{"compound": "BaPdRhGe₂", "space_group": "No. 5", "method": "v2-sregTM", "density of states N(E) averaged over approximately EF ± 0.4 eV [states/eV per atom]": 0.584}
{"compound": "Hf₂PtS₆", "space_group": "No. 148", "system": "constrained to the Hf₂PtSe₆ lattice", "method": "rev-vdW-DF2", "elastic constant C33 [GPa]": 5.21, "elastic constant C44 [GPa]": 3.99, "Poisson's ratio νH in the Hill approximation": 0.169}